Simulation summary

1. Mg adatom on single-layer 1T-HfS₂: r2SCAN+rVV10 (remark: may depend on the cell and k-mesh) shortest interatomic distance to S at the top of the lowest hopping barrier 2.49 Å, height above the topmost atom of the clean surface at the saddle point of the lowest-barrier hop 1.68 Å, atoms-in-molecules (AIM) charge at the saddle point of the minimum-barrier hop 1.08 e, abs(ms) of the adatom from Hirshfeld partitioning, saddle point of the lowest-barrier hop 0.69 μB